CaHgO₂ (space group P6₃/mmc, #194) was studied in GGA-PBEsol, where its calculated electronic band gap equals 2.40 eV. AgCuSn(100) surface (space group I4/mmm, #139) (6.2 Å slab) was studied in BEEF-vdW, where its calculated electronic band gap equals 0.00 eV. HfSbTe(100) surface (space group Immm, #71) (5.8 Å slab) was studied in AM05, where its calculated electronic band gap equals 0.00 eV. Within LDA, La4AsPTe2 (space group Pmm2) is found to have a calculated electronic band gap of 0.00 eV. Within TPSS, InAlN₂ (space group Pna2₁, #33) is found to have a calculated electronic band gap of 1.62 eV. When Al0.5In0.5N (alloy, wurtzite, P63mc) is measured, the optical gap is 2.56 eV (film, sputtered on sapphire, degenerate n-type 10^20-10^21 cm-3, Burstein-Moss shifted). Within r²SCAN, the (100) surface of LaPdAgSn2 (space group P4/nmm) (6.8 Å film) is found to have a calculated electronic band gap of 0.00 eV. YScCu₂Ga₂(11-20) surface (space group P-3m1, #164) (8.5 Å slab) was studied in r²SCAN, where its calculated electronic band gap equals 0.00 eV. A (100)-oriented film of YInGaN₃ (film thickness ~11 Å, plane indexed on the ordered lattice) was studied in HISS, where its calculated electronic band gap equals 2.95 eV. Ni₂Cu(001) surface (space group I4₁/amd, #141) (15.7 Å slab) was studied in HISS, where its calculated electronic band gap equals 0.00 eV. ZrRuFeSn(110) surface (space group F-43m, #216) (4.4 Å slab) was studied in HSE, where its calculated electronic band gap equals 0.00 eV. Within HSE, Mn₆Rh₅Pd(010) surface (space group Cmmm, #65) (6.4 Å slab) is found to have a calculated electronic band gap of 0.00 eV. Within HSE12s, Mg₃Pd₃Ga₂(110) surface (space group Cmcm, #63) (7.7 Å slab) is found to have a calculated electronic band gap of 0.00 eV. Within r²SCAN+SOC, Ti₅Se₄(110) surface (space group I4/m, #87) (20.3 Å slab) is found to have a calculated electronic band gap of 0.00 eV. The (101) surface of InBi (space group P4/nmm) (13.8 Å film) was studied in HSE12+SOC, where its calculated electronic band gap equals 0.00 eV. Within GGA-PBEsol, a (100)-oriented film of strontium trisulfide (ca. 13 Å thick, outermost sulfur exchanged for oxygen) (remark: doubtful: the cells may differ in a second way, such as a distortion that only some of them made, so their differences needn't come from the stated change) is found to have a calculated electronic band gap of 1.59 eV. NbP₄ (space group C2/c, #15) was studied in r²SCAN, where its calculated electronic band gap equals 0.00 eV. Within r²SCAN, PtNiZn₃(110) surface (space group C2/c, #15) (8.2 Å slab) is found to have a calculated electronic band gap of 0.00 eV. Within GGA-PBEsol, the (010) surface of Rb2PdO2 (space group Cmc21) (22.3 Å film) is found to have a calculated electronic band gap of 0.29 eV. Si₄SOSe₆ (space group Cm, #8) was studied in HSE06+D3, where its calculated electronic band gap equals 3.19 eV. Ti₅NbIr₆(001) surface (space group Immm, #71) (12.2 Å slab) was studied in HISS, where its calculated electronic band gap equals 0.00 eV. Within HSE, the (11-20) surface of Ca4Ag2ZnGa (space group R-3m) (10.3 Å film) is found to have a calculated electronic band gap of 0.00 eV. Ni₃Au₂In₂(0001) surface (space group R-3m, #166) (6.7 Å slab) was studied in HSEsol, where its calculated electronic band gap equals 0.00 eV. Au₂AgIn(100) surface (space group I-4m2, #119) (8.2 Å slab) was studied in HSEsol+SOC, where its calculated electronic band gap equals 0.00 eV. Within HSE, Au₂Zn₂In(100) surface (space group P4/mbm, #127) (11.7 Å slab) is found to have a calculated electronic band gap of 0.00 eV.